Calculated properties

formula  symmetry  functional  elastic shear modulus [GPa]  Young's modulus E [GPa]
Sr2MgH6  P-3m1  DFT (r2SCAN)  39  92
Y3IrGe3  C2/m  DFT (r2SCAN)  57  144